Computed values

Within ωB97M-V//ωB97X-D3(BJ), the vapor-phase ligand metathesis of GaF3 with AlH3 giving GaHF2 and AlH2F is found to have a κ_Eckart (highest TS, 100 °C) of 1, a κ_Eckart (highest TS, 200 °C) of 1, a κ_Eckart (highest TS, 300 °C) of 1 and a κ_Eckart (highest TS, 400 °C) of 1.
Within ωB97M-V//ωB97X-D3(BJ), the vapor-phase ligand metathesis of SiH(CH3)3 with AlCl3 giving SiHCl(CH3)2 and Al(CH3)Cl2 is found to have a κ_Eckart (highest TS, 100 °C) of 1.1, a κ_Eckart (highest TS, 200 °C) of 1, a κ_Eckart (highest TS, 300 °C) of 1 and a κ_Eckart (highest TS, 400 °C) of 1.
Within ωB97M-V//ωB97X-D3(BJ), the vapor-phase ligand metathesis of TiBr4 with Al(C2H5)3 giving Ti(C2H5)Br3 and Al(C2H5)2Br is found to have a κ_Eckart (highest TS, 100 °C) of 1, a κ_Eckart (highest TS, 200 °C) of 1, a κ_Eckart (highest TS, 300 °C) of 1 and a κ_Eckart (highest TS, 400 °C) of 1.
Within ωB97M-V//ωB97X-D3(BJ), the formation of PtH(NH2)Cl2(CO) from PtCl2(CO) and NH3 by gas-phase oxidative addition is found to have a κ_Eckart (highest TS, 100 °C) of 1.5, a κ_Eckart (highest TS, 200 °C) of 1.3, a κ_Eckart (highest TS, 300 °C) of 1.2 and a κ_Eckart (highest TS, 400 °C) of 1.1.
Within ωB97M-V//ωB97X-D3(BJ), the gas-phase protolysis Ni(CH2CHCH2)Cp + HCl → NiCpCl + CH3CHCH2 is found to have an Eckart tunneling correction factor at 100 °C for the highest transition state on the triplet path of 1, an Eckart tunneling correction factor at 200 °C for the highest transition state on the triplet path of 1, an Eckart tunneling correction factor at 300 °C for the highest transition state on the triplet path of 1 and an Eckart tunneling correction factor at 400 °C for the highest transition state on the triplet path of 1.
the gas-phase reaction Si(CH3)3(OCH3) + SiH3OH → Si(CH3)3(OSiH3) + CH3OH (second reactant: a molecular model of a lone silanol, in its smallest model; surface modeled: silica) was studied in ωB97M-V//ωB97X-D3(BJ), where its κ_Eckart (highest TS, 100 °C) equals 1.1, its κ_Eckart (highest TS, 200 °C) equals 1, its κ_Eckart (highest TS, 300 °C) equals 1 and its κ_Eckart (highest TS, 400 °C) equals 1.
the gas-phase abstraction ZrF4 + H → ZrF3 + HF was studied in ωB97M-V//ωB97X-D3(BJ), where its κ_Eckart (highest TS, 100 °C) equals 1.4, its κ_Eckart (highest TS, 200 °C) equals 1.2, its κ_Eckart (highest TS, 300 °C) equals 1.1 and its κ_Eckart (highest TS, 400 °C) equals 1.1.